formula  case  theory  remark  minimum energy thermochemically required for the reaction at 0 K [eV]
gas-phase dissociative electron attachment e⁻ + ZrCl3(hfac) → ZrCl3⁻ + hfac  hfac: hexafluoroacetylacetonato  PBE0-D3(BJ)//ωB97X-D3(BJ)  not checked against measurements; a ground state's spin is unsure  3.72